compound, symmetry, functional, remark, result
Al2SmLa3, Pmc21, GGA-PBEsol, 4f levels left out, calculated E_g 0.00 eV
Mn2Tl5Rb2F11, Amm2, r²SCAN, -, calculated smallest direct gap 1.59 eV
UHgSe, I4/mmm, GGA-PBE, -, maximum local magnetic moment 2.48 μ_B; magnetization 0.51 T; unsigned degree of spin polarisation at E_F 72 %; energetic preference for ferromagnetism over the lowest-lying alternative ordering 42 meV per magnetic atom
MnLiTe2, I-42d, GGA-PBE, -, E_form -0.36 eV/atom